Computed values

Al3Cu2 (P-3m1, no. 164), off-stoichiometric, +0.2 at.% Cu by r2SCAN + dilute-defect thermodynamics (remark: this method missed its lab check on diffusion in compounds) => effective activation energy of Al vacancy diffusion along the c axis at 300 °C (formation + migration) 1.24 eV, c-axis effective activation energy for diffusion mediated by Al interstitials at 300 °C, E_f + E_m 2.24 eV
Al3Nb (I4/mmm), 0.2 at.% excess Al, D022 structure by r2SCAN + dilute-defect thermodynamics (remark: this method missed its lab check on diffusion in compounds) => effective activation energy of Al vacancy diffusion along the c axis at 300 °C (formation + migration) 4.03 eV, apparent c-axis diffusion activation energy at 300 °C, Al antisite–vacancy complex mechanism, formation plus migration 6.12 eV, c-axis effective activation energy for diffusion mediated by Al interstitials at 300 °C, E_f + E_m 4.85 eV
Al3Pd2 (P-3m1, no. 164), off-stoichiometric, +0.2 at.% Pd by RPBE + dilute-defect thermodynamics (remark: the same calculation in r2SCAN missed its lab check on diffusion in compounds) => effective activation energy for Al-vacancy-mediated diffusion in the basal plane at 300 °C (formation + migration) 2.34 eV, effective activation energy for Pd-vacancy-mediated diffusion in the basal plane at 300 °C (formation + migration) 3.20 eV, effective activation energy for Al interstitial-mediated diffusion in the basal plane at 300 °C (formation + migration) 1.63 eV, effective activation energy for Pd interstitial-mediated diffusion in the basal plane at 300 °C (formation + migration) 1.86 eV
AlCu3 (Pmmn, no. 59), 0.2 at.% Cu excess, a < b by r2SCAN + dilute-defect thermodynamics (remark: this method missed its lab check on diffusion in compounds) => effective activation energy of Al vacancy diffusion along the c axis at 300 °C (formation + migration) 5.49 eV, effective activation energy of Cu vacancy diffusion along the c axis at 300 °C (formation + migration) 2.04 eV, c-axis effective activation energy for diffusion mediated by Cu interstitials at 300 °C, E_f + E_m 3.35 eV
Al8Mo3 (C2/m), 0.2 at.% excess Al, cell with β = 101° by RPBE + dilute-defect thermodynamics (remark: the same calculation in r2SCAN missed its lab check on diffusion in compounds) => effective Arrhenius activation energy at 300 °C for vacancy-mechanism diffusion along [010] via V_Al, vacancy formation included 3.10 eV, E_a^eff (Al_i, b axis, 300 °C), formation + migration 3.21 eV
Al3V (vanadium trialuminide) (I4/mmm, no. 139), TiAl3-type (D0_22), 0.2 at.% V-rich by RPBE + dilute-defect thermodynamics (remark: the same calculation in r2SCAN missed its lab check on diffusion in compounds) => effective activation energy for Al-vacancy-mediated diffusion in the basal plane at 300 °C (formation + migration) 2.02 eV, effective activation energy for Al interstitial-mediated diffusion in the basal plane at 300 °C (formation + migration) 5.75 eV
AuAl2 (Fm-3m), 0.2 at.% excess Au by r2SCAN + dilute-defect thermodynamics (remark: this method missed its lab check on diffusion in compounds) => apparent activation energy for diffusion by the Al vacancy mechanism at 300 °C, including vacancy formation and migration 2.19 eV, apparent activation energy for diffusion by the Au vacancy mechanism at 300 °C, including vacancy formation and migration 5.05 eV, E_a = E_f + E_m for diffusion mediated by Al antisite-vacancy pairs at 300 °C, effective value 7.42 eV, E_a = E_f + E_m for diffusion mediated by Au antisite-vacancy pairs at 300 °C, effective value 1.97 eV, Q_eff (300 °C, Al interstitial, formation + migration) 3.21 eV, Q_eff (300 °C, Au interstitial, formation + migration) 1.94 eV
AlHf (Cmcm, no. 63), off-stoichiometric, +0.2 at.% Hf by r2SCAN + dilute-defect thermodynamics (remark: this method missed its lab check on diffusion in compounds) => effective activation energy of Al vacancy diffusion along the c axis at 300 °C (formation + migration) 2.65 eV, effective activation energy of Hf vacancy diffusion along the c axis at 300 °C (formation + migration) 5.51 eV, apparent c-axis diffusion activation energy at 300 °C, Hf antisite–vacancy complex mechanism, formation plus migration 2.32 eV, c-axis effective activation energy for diffusion mediated by Al interstitials at 300 °C, E_f + E_m 5.47 eV, c-axis effective activation energy for diffusion mediated by Hf interstitials at 300 °C, E_f + E_m 4.77 eV